Calculated properties

H/Si(100)-(2×1) with H-Si-Si-H dimers, etch step (*Si)2(*SiH)Si• + CF4(g) → (*Si)2(*SiH)SiF + CF3(g) (the dangling bond taking F from CF4), 1.18 nm² slab model
functional: transition-state theory on rev-vdW-DF2//r2SCAN+rVV10
remark: r2SCAN+rVV10 missed its lab check on barriers; semilocal DFT tends to lower or remove radicals' barriers
log10 of the rate of crossing the barrier in s⁻¹ (from the gas at 1 Torr, per free site, 25 °C): -12.2
log10 of the rate of crossing the barrier in s⁻¹ (from the gas at 1 Torr, per free site, 250 °C): -5.4
log10 of the rate of crossing the barrier in s⁻¹ (from the gas at 1 Torr, per free site, 600 °C): -1.6
log10 of the rate constant of crossing the barrier in s⁻¹ (from the adsorbed state, 25 °C): -4.6
log10 of the rate constant of crossing the barrier in s⁻¹ (from the adsorbed state, 250 °C): 2.9

Si(SiH3)(OH)2-H + HF2⁻ + NH4⁺ (aq), Si-H bond cleavage (Si cluster), microsolvated by 3 additional H2O, c(preassociated etchant) = 1 mol/L, associative path
functional: DLPNO-CCSD(T)/CBS//B3LYP-D4 plus ωB97M-V/SMD solvation
remark: this method missed its lab check; the change with temperature is unreliable
log10 of the Eyring rate per bond in s⁻¹ (80 °C, 1 mol/L of preassociated etchant): 0.3